La₄AgZn₃ (space group #123), palladium substituting for silver, 1/4 substitution by r2SCAN meta-GGA => substitution energy -0.99 eV
D022 vanadium trialuminide (space group #139), rhenium substituting for vanadium, 1/9 substitution by vdW-DF2 => substitution energy 0.43 eV
CsRbAg2HfSe4 (space group P2), Ta substituting for Hf, 1 in 4 by PET-OMat-S+D3(BJ) (machine-learned potential) => substitution energy 1.95 eV
T′-La2CuO4 (space group I4/mmm), Co substituting for Cu, 1 in 5 by r2SCAN meta-GGA => substitution energy -0.60 eV
niobium hemicarbide (Nb₂C) (space group #164), bismuth substituting for niobium, 1/18 substitution by PET-OMat-S (machine-learned potential) => substitution energy 4.26 eV
ZrNi6Ge6 (space group P-31m), Ga substituting for Ge (site 2 of 3), 1 in 18 by SOGGA (remark: doubtful: it includes the strain energy of another functional's geometry) => substitution energy -0.18 eV
NbMo4Pt2Cu (space group P-4m2), Pd substituting for Cu, 1 in 4 by r²SCAN+rVV10 (remark: doubtful: it includes the strain energy of another functional's geometry) => substitution energy -0.39 eV
NbNi₅ (space group #216), tungsten substituting for niobium, 1/4 substitution by SevenNet-l3i5 (machine-learned potential) => substitution energy 1.36 eV